We ran r2SCAN on Si substituting for Sn in AuCu4Sn (F-43m) (1 in 4) and found that its substitution energy is 0.52 eV. When a Mn dopant on a Nb site in β-diniobium carbide (substitution level 1/18) is calculated with HSE06, the density of states within about 0.4 eV of the Fermi level is 0.348 states/eV per atom, the spin polarisation near the Fermi level is 0.98 %, the net spin moment of the cell is 2.319 μB and the largest spin moment on one atom is 3.611 μB. When the AgTlS (010) surface (Pnma) (4.3 Å thick film) is calculated with HSE06, the ionization potential is 4.72 eV. We ran PBEsol+DMFT on a neutral Mo-site vacancy in MoPd2 (I4/mmm) (supercell size: 27 atoms) and found that its largest lasting moment of a d shell in the paramagnet is 0.201 μB and its largest instantaneous moment of a d shell is 1.833 μB. We ran HISS on the Ti3Mo3Al2 (10-10) surface (R32) (8.1 Å thick film) and found that its calculated band gap is 0.00 eV. When a Ti dopant on a Sc site in rock-salt scandium monoselenide (Fm-3m) (substitution level 1/16) is calculated with PBEsol, the substitution energy is 1.53 eV. We ran LDA on a neutral Pb-site vacancy (next to 3 S and 2 Te) in Pb6S4SeTe (Cm) (supercell size: 36 atoms) and found that its calculated widest gap near the Fermi level is 0.462 eV and its calculated gap between filled and empty levels is 0.462 eV. We ran HSE06 on a film with its surfaces parallel to the (001) planes of AuBi (≈12 Å thick, Au → Cu substitution at the outermost Au sites) and found that its density of states within about 0.2 eV of the Fermi level is 0.321 states/eV per atom. We ran vdW-DF-cx on CaYIn6 (P4/mmm) and found that its density of states within about 0.4 eV of the Fermi level is 0.475 states/eV per atom. We ran LDA on a C dopant on a N site (next to 3 Ga and 1 In) in InGa3N3As (Cm) (substitution level 1/12) and found that its density of states within about 0.4 eV of the Fermi level is 0.100 states/eV per atom. We ran r2SCAN on the (101) surface of Ti3Ru2Au (P4/mmm) (11.6 Å film) and found that its density of states within about 0.2 eV of the Fermi level is 0.786 states/eV per atom. When RhNiP (P-62m) is calculated with r2SCAN+rVV10, the density of states within about 0.2 eV of the Fermi level is 0.429 states/eV per atom. When PtNi2Cu3 (P-6m2) is calculated with r2SCAN, the formation energy is 0.04 eV/atom. When Cd substituting for In (site 1 of 3) in In3Ga3P2Sb4 (Cm) (1 in 9) is calculated with r2SCAN+SOC (remark: doubtful: it includes the strain energy of another functional's geometry), the substitution energy is 0.45 eV. We ran r2SCAN on Zr5Se7O (R3m) and found that its formation energy is -1.79 eV/atom. When Hf substituting for Ta in Ta2V2C3 (P-1) (1 in 10) is calculated with r2SCAN, the substitution energy is -0.56 eV. When Ag2In2SeTe3 (C2) is calculated with MACE-MPA-0 (machine-learned potential), the bulk modulus is 37 GPa. When the neutral Se self-interstitial in Sc6Te2Se (C2/m) (supercell size: 27 atoms) is calculated with r2SCAN, the largest shift of a host atom is 0.494 Å. We ran PET-OMat-S (machine-learned potential) on a Mn dopant on a Pt site in Cu3Au-type PtCu3 (substitution level 1/8) and found that its substitution energy is 0.79 eV. We ran r2SCAN on a Li dopant on a Zn site (14-fold site) in NbCu2Zn3 (P4/mmm) (substitution level 1/12) and found that its density of states within about 0.4 eV of the Fermi level is 0.341 states/eV per atom. When a Sb dopant on an As site in Ge2As2Te5 (P-3m1) (substitution level 1/8) is calculated with r2SCAN+rVV10, the lattice constant a is 4.129 Å, the lattice constant c is 16.97 Å, the mean distance from the doped site to its 6 nearest neighbours is 3.036 Å and the change in volume per atom is 1.290 %. When the Pt2ZnGe2 (11-20) surface (P-3m1) (8.6 Å thick film) is calculated with HISS (remark: doubtful: it includes the strain energy of another functional's geometry), the surface energy is 0.80 J/m2. We ran PBEsol on a vanadium dopant on a Mo site (site 1 of 2) in Zn3Mo2O9 (P21/m) (substitution level 1/4) and found that its calculated gap between filled and empty levels is 0.000 eV. We ran r2SCAN on Ga5AlN3As3 (P31m) and found that its lattice constant a is 6.183 Å, its lattice constant c is 5.995 Å, its density is 5.375 g/cm³, its mean distance to the nearest neighbour is 2.093 Å and its mean distance from Ga to its nearest neighbour is 2.042 Å. When the Ru4Pt3 (110) surface (I4/mmm) (5.7 Å thick film) is calculated with r2SCAN, the surface energy is 2.81 J/m2. We ran r2SCAN+D3(BJ) on Cd3ZnS3Se (Cm) (remark: doubtful: it includes the strain energy of another functional's geometry) and found that its formation energy is -0.83 eV/atom. When the Ba2Pd6SiAs (11-20) surface (R-3m) (10.0 Å thick film) is calculated with HSE06 (remark: doubtful: it includes the strain energy of another functional's geometry), the surface energy is 0.82 J/m2. When a neutral Ta antisite on the Ru site (next to 2 Ta and 6 Ti) in Ti5TaRu6 (Immm) (24-atom supercell, referenced to the pure elements) is calculated with TM (remark: doubtful: it includes the strain energy of another functional's geometry), the formation energy is 1.55 eV. When NiPdAu4Sn8 (C2/m) is calculated with r2SCAN, the volume is 22.5 Å³/atom. We ran HSE06 on BaSrCuSb (F-43m) and found that its onset of strong absorption (10 per μm) is 0.945 eV, its reflectance at 589 nm is 36.54 %, its refractive index at 589 nm is 3.117, its extinction coefficient at 589 nm is 1.643, its refractive index at 193 nm is 0.849 and its extinction coefficient at 193 nm is 1.600. We ran PET-MAD-S 1.6 (machine-learned potential) on a neutral interstitial Cu atom in Cd10SSe5Te4 (P1) (40-atom supercell, referenced to the pure elements) and found that its formation energy is 1.05 eV. We ran r2SCAN+SOC on a Se dopant on a Si site (site 1 of 7) in 21R-silicon carbide (with 14.3% selenium) (remark: doubtful: the moment doesn't fit the electron count, so bands are partly filled on this k-mesh) and found that its calculated gap between filled and empty levels is 0.000 eV.